DFT results

When cubic TiPtGe (110) grown on cubic barium zirconate (110) is calculated with r2SCAN+rVV10 with HSE06 band edges, the valence band offset ΔE_v (positive if lower in the substrate) is 3.33 eV and the conduction band offset ΔE_c (positive if lower in the substrate) is 0.158 eV.
We ran r2SCAN+rVV10 with HSE06 band edges on monoclinic arsenic telluride (201) grown on cubic zinc telluride (110) and found that its valence band offset ΔE_v (positive if lower in the substrate) is 0.0497 eV and its conduction band offset ΔE_c (positive if lower in the substrate) is -1.32 eV.
We ran r2SCAN+rVV10 with HSE06 band edges on I4/mmm Ba2ZnN2(101) on F-43m GaAs(111)A, fit 4 and found that its valence band offset ΔE_v (positive if lower in the substrate) is -1.06 eV and its conduction band offset ΔE_c (positive if lower in the substrate) is -1.18 eV.
When Cmc21 HfGeTe4(010) on Fd-3m MgAl2O4(110) is calculated with r2SCAN+rVV10 with HSE06 band edges, the valence band offset ΔE_v (positive if lower in the substrate) is 3.37 eV and the conduction band offset ΔE_c (positive if lower in the substrate) is -3.24 eV.
When cubic beryllium sulfide (100) grown on tetragonal barium tritelluride (001) is calculated with r2SCAN+rVV10 with HSE06 band edges, the valence band offset ΔE_v (positive if lower in the substrate) is -1.22 eV and the conduction band offset ΔE_c (positive if lower in the substrate) is 1.47 eV.
When cubic lithium fluoride (100) grown on cubic magnesium selenide (100) is calculated with r2SCAN+rVV10 with HSE06 band edges, the valence band offset ΔE_v (positive if lower in the substrate) is -5.64 eV and the conduction band offset ΔE_c (positive if lower in the substrate) is 3.67 eV.
When Pnma ScAlO3(100) on P3221 SiO2(01-11) is calculated with r2SCAN+rVV10 with HSE06 band edges, the valence band offset ΔE_v (positive if lower in the substrate) is 0.750 eV and the conduction band offset ΔE_c (positive if lower in the substrate) is -0.579 eV.
When trigonal magnesium iodide (0001) grown on rhombohedral cesium oxide (0001) is calculated with r2SCAN+rVV10 with HSE06 band edges, the valence band offset ΔE_v (positive if lower in the substrate) is -3.52 eV and the conduction band offset ΔE_c (positive if lower in the substrate) is -1.64 eV.
We ran r2SCAN+rVV10 with HSE06 band edges on F-43m ZnS(110) on I-42d AgAlS2(110) and found that its valence band offset ΔE_v (positive if lower in the substrate) is -0.440 eV and its conduction band offset ΔE_c (positive if lower in the substrate) is -0.228 eV.
When Pn-3m Cu2O(110) on Pnma LaLuO3(001) is calculated with r2SCAN+rVV10 with HSE06 band edges, the valence band offset ΔE_v (positive if lower in the substrate) is 1.89 eV and the conduction band offset ΔE_c (positive if lower in the substrate) is -2.71 eV.
We ran r2SCAN+rVV10 with HSE06 band edges on tetragonal thulium oxyiodide (001) grown on monoclinic tantalum oxynitride (111) (remark: 4f levels left out) and found that its valence band offset ΔE_v (positive if lower in the substrate) is 0.305 eV and its conduction band offset ΔE_c (positive if lower in the substrate) is 1.24 eV.
When I-42d AgGaS2(101) on P4mm BaTiO3(100) is calculated with r2SCAN+rVV10 with HSE06 band edges, the valence band offset ΔE_v (positive if lower in the substrate) is 2.45 eV and the conduction band offset ΔE_c (positive if lower in the substrate) is 1.43 eV.